{"compound": "Zr3SnO", "space_group": "Cmcm", "method": "r2SCAN", "compression modulus [GPa]": 145}
{"compound": "NiAl3Si2O10 (001) surface", "space_group": "Pca2_1", "system": "on: anion", "method": "r2SCAN", "CH3 adsorption energy at an anion site [eV]": -0.27}
{"compound": "CaNi15Zn24", "space_group": "P-1", "method": "r2SCAN", "calculated density [g cm⁻³]": 8.05, "E_compound − E_competing phases [meV atom⁻¹]": 52, "cohesive energy of the solid [eV/atom]": 2.88, "density of states at the Fermi level [per eV per atom]": 0.29}
{"compound": "Tm6Ta5C11", "space_group": "C2/m", "method": "r2SCAN", "shear modulus of elasticity [GPa]": 161, "Young's modulus [GPa]": 387}
{"compound": "NiCr7N8", "space_group": "P4/mmm", "method": "r2SCAN", "ΔEf [eV/atom]": -0.69}
{"compound": "chalcopyrite AgAlTe2", "method": "r2SCAN", "electronic contribution to the dielectric constant from r2SCAN": 7.61}
{"compound": "Li4TaNb3O12", "space_group": "R3", "method": "HSE06", "net spin moment [Bohr magnetons per atom]": 0.00}
{"compound": "CdZnSi2As4", "space_group": "I-42m", "method": "HSEsol", "V/N [Å3/atom]": 22.2}
{"compound": "chalcopyrite MgGeAs2", "method": "r2SCAN", "calculated density [g cm⁻³]": 4.15, "E_compound − E_competing phases [meV atom⁻¹]": 8, "cohesive energy of the solid [eV/atom]": 3.19}
{"compound": "Zn9In(CN2)10 (1-10) surface", "space_group": "P1", "method": "r2SCAN", "surface energy [J/m^2]": 0.43}
{"compound": "TlPo2", "space_group": "Pnnm", "method": "r2SCAN+rVV10", "net spin moment [Bohr magnetons per atom]": 0.00}
{"compound": "In4P3N9", "space_group": "P21", "system": "Sn on In's site", "method": "the study of a defect in HSE06 (with r2SCAN's lattice and size correction)", "EC − ED for Sn (HSE06) [eV]": 0.93, "defect acceptor ionization energy EA − EV calculated with HSE06 [eV]": 1.64, "distance of the deepest charge transition level from the closer band edge, calculated with HSE06 [eV]": 0.93}
{"compound": "LiB18N18", "space_group": "C2/m", "method": "r2SCAN+D4", "V/N [Å3/atom]": 8.7}
{"compound": "BiTcO5", "space_group": "P-1", "method": "r2SCAN+rVV10", "calculated density [g cm⁻³]": 5.38, "E_compound − E_competing phases [meV atom⁻¹]": -10, "cohesive energy of the solid [eV/atom]": 4.80}
{"compound": "zincblende MnTe", "method": "r2SCAN+rVV10", "net spin moment [Bohr magnetons per atom]": 0.00}
{"compound": "LiCa3SbO6", "space_group": "R-3c", "method": "r2SCAN", "compression modulus [GPa]": 99}
{"compound": "chalcopyrite ZnSiP2", "method": "r2SCAN", "net spin moment [Bohr magnetons per atom]": 0.00}
{"compound": "Nd3Cu3Sb4", "space_group": "R3m", "method": "r2SCAN+rVV10", "shear modulus of elasticity [GPa]": 32, "Young's modulus [GPa]": 83}
{"compound": "HgBeTe2", "space_group": "Pna2_1", "method": "r2SCAN+rVV10", "ΔEf [eV/atom]": -0.30}
{"compound": "In4O5(NO3)2", "space_group": "P2/c", "method": "rev-vdW-DF2", "ΔEf [eV/atom]": -1.08}
{"compound": "Ba6Bi6ICl29", "space_group": "C2", "method": "HSEsol", "V/N [Å3/atom]": 36.9}
{"compound": "BaLaS2", "space_group": "R-3m", "method": "r2SCAN", "calculated density [g cm⁻³]": 4.92, "E_compound − E_competing phases [meV atom⁻¹]": 31, "cohesive energy of the solid [eV/atom]": 5.37, "density of states at the Fermi level [per eV per atom]": 0.42}
{"compound": "LiSr2Mg2AlN4", "space_group": "P1", "method": "an estimate of Ce³⁺'s light (r2SCAN+U ΔSCF and a learned potential's force constants)", "estimated Ce³⁺ Stokes shift [eV]": 0.52, "estimated PL linewidth of each Ce(III) doublet component at T = 300 K [meV]": 292}
{"compound": "CaPbScTaO6", "space_group": "R3", "method": "r2SCAN", "V/N [Å3/atom]": 13.0}
{"compound": "NdIr2Si2 (112) surface", "space_group": "P4/nmm", "method": "r2SCAN", "surface energy [J/m^2]": 1.66}
{"compound": "In2TiO5", "space_group": "Pnma", "method": "HSE06", "computed band gap [eV]": 3.74}
{"compound": "Fe3Co2As4", "space_group": "Cm", "method": "r2SCAN", "compression modulus [GPa]": 90}
{"compound": "AgSnSbTe3", "space_group": "P3m1", "method": "r2SCAN", "compression modulus [GPa]": 44}
{"compound": "FeCo7Cu2Te2", "space_group": "P3m1", "method": "r2SCAN", "remark": "the magnetic order is undecided", "maximum local magnetic moment [Bohr magnetons]": 3.02, "volume magnetization μ0M [T]": 0.00, "magnitude of the spin polarization at the Fermi level [%]": 0.00, "energy by which FM order is favored over the best competing order [meV per magnetic atom]": -1}
{"compound": "Lu2Si4CN6", "space_group": "P2_1/c", "method": "an estimate of Ce³⁺'s light (r2SCAN+U ΔSCF and a learned potential's force constants, scaled to measurement)", "estimated photon energy of 5d → 4f emission from trivalent cerium [eV]": 2.29}
{"compound": "ZrRh2SnSb2", "space_group": "P-4m2", "method": "r2SCAN+rVV10", "V/N [Å3/atom]": 21.1}
{"compound": "MgGa2SeS3", "space_group": "Pnma", "method": "HSE06+D3", "computed direct band gap [eV]": 3.00, "computed band gap in the presence of spin-orbit coupling [eV]": 2.92, "calculated density [g cm⁻³]": 3.72, "E_compound − E_competing phases [meV atom⁻¹]": 77}